At the r²SCAN with spin-orbit coupling level, Cs4LiAg3Te2S2 (P2, no. 3) shows a r²SCAN spin-splitting energy ΔE at the CBM of 0.000 meV, a linear spin-splitting coefficient at the conduction band minimum (r2SCAN) of 0.05 eV Å, a r2SCAN Rashba fraction of the CBM spin texture of 0.00 % and a valley splitting at the valence band maximum (r2SCAN) of 0.000 meV.